First-principles data

Crystal & Symmetry & Case & Theory & Remark & Result \\
\hline
Ta₆WIr₅ & Cmmm & - & PBEsol & - & mean density of states in a window of roughly ±0.4 eV centred on E_F 0.898 states/eV per atom \\
Li₂CaPH & Cmcm & - & r2SCAN & - & formation energy from the elements -0.85 eV/atom \\
LaWFe & Imma & - & r2SCAN-L & doubtful: it includes the strain energy of another functional's geometry & formation energy from the elements 0.46 eV/atom \\
Cu₄Sn₂BiSb & P-6m2 & 2 + 2 superlattice & PET-MAD-S 1.6 (machine-learned potential) & - & volume 19.5 Å³ per atom \\
HgCu₂SbSe₄ & I-42m & - & PBEsol & doubtful: the average over energy may be far from the value at the Fermi level itself, and can even change the other way & mean density of states in a window of roughly ±0.4 eV centred on E_F 0.332 states/eV per atom \\
LaYAl₂O₆ & P4/mmm & 1 + 1 superlattice & PBEsol & - & formation energy from the elements -3.39 eV/atom \\
PdPtSi & P6₃mc & - & PBEsol & - & formation energy from the elements -0.72 eV/atom \\
Mg₂SiGeO₆ & C2/m & 1 + 1 superlattice & rigid-ion Morse (force field) & - & elastic Debye temperature θ_D 641.8 K \\